## baddeleyite-type HfO2, Ba replacing Hf neighboring a vacant O site, 0 charge state, on the oxygen site with 3 hafnium neighbors between 2.04 and 2.14 Å
DFT-r2SCAN results
Bader charge of one O atom 2.5 Å from the defect center: -1.28 e
Bader charge of one O atom 2.6 Å from the defect center: -1.34 e
Bader charge of one O atom 2.7 Å from the defect center: -1.28 e
Bader charge of one Hf atom 2.7 Å from the defect center: 2.56 e
Bader charge on a single O atom at 2.8 Å from the defect centre, the lower of 2 distinct values there: -1.39 e
average Bader charge of 2 O atoms 2.8 Å from the defect center (higher-valued of 2 types at that distance): -1.33 e

## hydroxylated α-Al2O3(1-102), with 4.1 terminal OH and 4.1 bridging OH per nm², surface O atom (bonded to 2 H and Al; accepting an H bond from O, donating an H bond to O; 0.2 Å above the adsorbate-free surface's top heavy atom) beside reacted HBr (split into Br (on Al) and H (on O)), coverage 0.82 per nm²
r2SCAN on r2SCAN+rVV10 geometries results
remark: other products may be lower
ground-state Bader charge of O: -1.37 e
Bader charge on core-ionised O, counting the hole's positive charge: -0.90 e